tetragonal Sr2PbSnO6 (P4/mmm) | DFT-LDA | lowest zone-center optical phonon frequency (negative if imaginary) -122.0 cm-1
M'-yttrium orthotantalate (P2/c), -0.8% biaxial strain in the (001) plane | DFT (PBE) | lowest zone-center optical phonon frequency (negative if imaginary) 110.5 cm-1 | ε_∞ (isotropic average) 4.628 | n_∞ (orientational average) 2.151
ZrPtSi (Pnma), +1.5% biaxial strain in the (001) plane | MACE-MPA-0 (machine-learned potential) | lowest zone-center optical phonon frequency (negative if imaginary) 77.83 cm-1
monoclinic Cu2InAlO4 (P2/m) | SevenNet-0 (machine-learned potential) | lowest zone-center optical phonon frequency (negative if imaginary) 21.87 cm-1